- amorphous In-Ga-Zn-O (In:Ga:Zn = 5:1:3), In atom (bonded to 5 O; 3.81 Å from the defect) at interstitial H (charge -1; as H on metal; nearest metals In at 1.9 Å, In at 1.9 Å, In at 2.5 Å, In at 2.8 Å and Zn at 3.3 Å): r2SCAN (remark: such values missed their lab check, which had only other elements; a learned potential made the glass; usually not the lowest form at this charge) ¹¹⁵In quadrupole coupling C_Q (eQV_zz/h) 145 MHz, asymmetry parameter of the nuclear quadrupole interaction 0.87
- amorphous In-Ga-Zn-O (In:Ga:Zn = 5:1:6), In atom (bonded to 4 O; 2.70 Å from the defect) at interstitial H (charge -1; as a hydroxyl; nearest metals Zn at 2.3 Å, Zn at 2.4 Å, In at 2.7 Å, In at 2.7 Å and In at 3.1 Å): LAK on r2SCAN geometries (remark: such values missed their lab check, which had only other elements; a learned potential made the glass; metals trap two of the electrons, and in HSE06 such forms are almost never as stable as charge +1; includes a lasting rearrangement of the glass; the sign means little, as η is near 1) ¹¹⁵In quadrupole coupling C_Q (eQV_zz/h) 280 MHz
- amorphous InGaZnO4 (cooled at 3 K/ps), In atom (bonded to 5 O; 3.80 Å from the defect) at an O vacancy holding one H (charge -1; as H on metal; the missing O was bonded to 1 In, 1 Ga and 2 Zn; nearest metals Ga at 1.7 Å, Zn at 1.9 Å, In at 2.4 Å, Zn at 2.5 Å and Ga at 3.5 Å): r2SCAN (remark: such values missed their lab check, which had only other elements; a learned potential made the glass; it may ionize in a larger cell; metals trap two of the electrons, and in HSE06 such forms are almost never as stable as charge +1) ¹¹⁵In quadrupole coupling C_Q (eQV_zz/h) -229 MHz, asymmetry parameter of the nuclear quadrupole interaction 0.76
- a-In2O3, In atom (bonded to 5 O; 3.16 Å from the defect) at an O vacancy (charge +2; the missing O was bonded to 3 In; nearest metals In at 2.5 Å, In at 2.9 Å, In at 3.2 Å, In at 3.6 Å and In at 3.8 Å): r2SCAN (remark: such values missed their lab check, which had only other elements; a learned potential made the glass; includes a lasting rearrangement of the glass; the sign means little, as η is near 1) ¹¹⁵In quadrupole coupling C_Q (eQV_zz/h) 334 MHz, asymmetry parameter of the nuclear quadrupole interaction 0.90
- amorphous In-Ga-Zn-O (In:Ga:Zn = 2:2:1), In atom (neighbours O at 2.07, 2.08, 2.09, 2.20 and 2.23 Å; nearest metal Ga at 2.95 Å; 3.64 Å from the defect) at interstitial H (charge +1; as a hydroxyl; nearest metals In at 2.4 Å, In at 2.6 Å, Ga at 2.7 Å, In at 3.1 Å and In at 3.3 Å): r2SCAN (remark: such values missed their lab check, which had only other elements; a learned potential made the glass; includes a lasting rearrangement of the glass) ¹¹⁵In quadrupole coupling C_Q (eQV_zz/h) 188 MHz, asymmetry parameter of the nuclear quadrupole interaction 0.74
- amorphous In-Zn oxide (In:Zn = 2:1), In atom (bonded to 4 O and 1 H; to 5 O without the defect; 1.87 Å from the defect) at an O vacancy holding two H (charge 0; as two H on metals; the missing O was bonded to 2 In and 2 Zn; nearest metals In at 2.1 Å, Zn at 2.2 Å, Zn at 2.3 Å, In at 2.3 Å and Zn at 3.3 Å): r2SCAN (remark: such values missed their lab check, which had only other elements; a learned potential made the glass) ¹¹⁵In quadrupole coupling C_Q (eQV_zz/h) 297 MHz, asymmetry parameter of the nuclear quadrupole interaction 0.58
- amorphous In-Ga-Zn-O (In:Ga:Zn = 1:4:1), In atom (bonded to 5 O; 3.39 Å from the defect) at an O vacancy holding one H (charge -1; as H on metal; the missing O was bonded to 1 In and 2 Ga; nearest metals Ga at 1.4 Å, In at 1.9 Å, Ga at 2.1 Å, In at 3.4 Å and Ga at 3.5 Å): r2SCAN (remark: such values missed their lab check, which had only other elements; a learned potential made the glass; metals trap two of the electrons, and in HSE06 such forms are almost never as stable as charge +1) ¹¹⁵In quadrupole coupling C_Q (eQV_zz/h) -212 MHz, asymmetry parameter of the nuclear quadrupole interaction 0.46
- amorphous In-Ga-Zn-O (In:Ga:Zn = 2:1:1), In atom (bonded to 5 O and 1 H; to 6 O without the defect; 2.09 Å from the defect) at an O vacancy holding two H (charge 0; as two H on metals; the missing O was bonded to 4 In; nearest metals In at 1.9 Å, In at 2.4 Å, In at 2.6 Å, In at 3.5 Å and In at 3.6 Å): LAK on r2SCAN geometries (remark: such values missed their lab check, which had only other elements; a learned potential made the glass; includes a lasting rearrangement of the glass) ¹¹⁵In quadrupole coupling C_Q (eQV_zz/h) -291 MHz
- amorphous In-Ga-Zn-O (In:Ga:Zn = 3:1:2), In atom (with a share of the trapped electrons; neighbours O at 2.13, 2.13, 2.22, 2.52 and 2.63 Å; nearest metal In at 3.15 Å; 1.77 Å from the defect) at an O vacancy (charge 0; the missing O was bonded to 3 In; nearest metals In at 1.8 Å, In at 1.8 Å, In at 2.1 Å, Ga at 3.6 Å and Zn at 3.7 Å): LAK on r2SCAN geometries (remark: such values missed their lab check, which had only other elements; a learned potential made the glass) ¹¹⁵In quadrupole coupling C_Q (eQV_zz/h) 184 MHz, asymmetry parameter of the nuclear quadrupole interaction 0.80
- amorphous In-Zn oxide (In:Zn = 1:1), In atom (bonded to 5 O at 2.03 to 2.21 Å), defect-free, quenched sample 3: HSE06 on r2SCAN geometries (remark: such values missed their lab check, which had only other elements; a learned potential made the glass) ¹¹⁵In quadrupole coupling C_Q (eQV_zz/h) -123 MHz
- amorphous In-Ga-Zn-O (In:Ga:Zn = 2:1:3), In atom (bonded to 5 O at 2.03 to 2.19 Å), defect-free, quenched sample 2: r2SCAN with semicore states (remark: such values missed their lab check, which had only other elements; a learned potential made the glass) ¹¹⁵In quadrupole coupling C_Q (eQV_zz/h) -342 MHz
- amorphous In-Ga-Zn-O (In:Ga:Zn = 10:1:1), In atom (bonded to 5 O at 1.99 to 2.26 Å), defect-free, quenched sample 4: r2SCAN with semicore states (remark: such values missed their lab check, which had only other elements; a learned potential made the glass) ¹¹⁵In quadrupole coupling C_Q (eQV_zz/h) -272 MHz
- amorphous In-Ga-O with In:Ga = 3:1, In atom (bonded to 5 O; 3.68 Å from the defect) at an O vacancy (charge +2; the missing O was bonded to 3 In; nearest metals In at 2.2 Å, In at 2.3 Å, In at 2.3 Å, In at 3.6 Å and In at 3.6 Å): HSE06 on r2SCAN geometries (remark: such values missed their lab check, which had only other elements; a learned potential made the glass) ¹¹⁵In quadrupole coupling C_Q (eQV_zz/h) -259 MHz
- amorphous In-Ga-Zn-O (In:Ga:Zn = 4:1:1), In atom (bonded to 6 O at 2.12 to 2.46 Å), defect-free, quenched sample 2: HSE06 on r2SCAN geometries (remark: such values missed their lab check, which had only other elements; a learned potential made the glass) ¹¹⁵In quadrupole coupling C_Q (eQV_zz/h) 297 MHz
- amorphous In-Ga-Zn-O (In:Ga:Zn = 4:2:3), In atom (bonded to 6 O; 3.94 Å from the defect) at an O vacancy holding one H (charge -1; as H on metal; the missing O was bonded to 3 In and 1 Zn; nearest metals In at 1.9 Å, In at 2.2 Å, In at 2.2 Å, In at 2.4 Å and Zn at 2.9 Å): HSE06 on r2SCAN geometries (remark: such values missed their lab check, which had only other elements; a learned potential made the glass; it may ionize in a larger cell; metals trap two of the electrons, and in HSE06 such forms are almost never as stable as charge +1) ¹¹⁵In quadrupole coupling C_Q (eQV_zz/h) -228 MHz
- amorphous In-Ga-Zn-O (In:Ga:Zn = 3:1:1), In atom (neighbours O at 2.13, 2.16, 2.20, 2.26 and 2.57 Å; H at 1.79 Å; nearest metal Ga at 3.01 Å; 1.79 Å from the defect) at interstitial H (charge -1; as H on metal; nearest metals In at 1.8 Å, Ga at 1.8 Å, In at 3.1 Å, Ga at 3.1 Å and In at 3.4 Å): r2SCAN (remark: such values missed their lab check, which had only other elements; a learned potential made the glass; usually not the lowest form at this charge) ¹¹⁵In quadrupole coupling C_Q (eQV_zz/h) -306 MHz, asymmetry parameter of the nuclear quadrupole interaction 0.23
- amorphous In-Ga-O with In:Ga = 1:2, In atom (bonded to 5 O; 2.49 Å from the defect) at interstitial H (charge -1; as a hydroxyl; nearest metals Ga at 2.4 Å, In at 2.5 Å, In at 2.8 Å, Ga at 2.9 Å and Ga at 3.0 Å): LAK on r2SCAN geometries (remark: such values missed their lab check, which had only other elements; a learned potential made the glass; it may ionize in a larger cell; metals trap two of the electrons, and in HSE06 such forms are almost never as stable as charge +1) ¹¹⁵In quadrupole coupling C_Q (eQV_zz/h) -337 MHz
- amorphous In-Ga-Zn-O (In:Ga:Zn = 1:1:4), In atom (bonded to 5 O; 3.44 Å from the defect) at an O vacancy (charge 0; the missing O was bonded to 4 Zn; nearest metals Zn at 1.7 Å, Zn at 1.9 Å, Zn at 1.9 Å, Zn at 3.0 Å and In at 3.4 Å): LAK on r2SCAN geometries (remark: such values missed their lab check, which had only other elements; a learned potential made the glass) ¹¹⁵In quadrupole coupling C_Q (eQV_zz/h) 204 MHz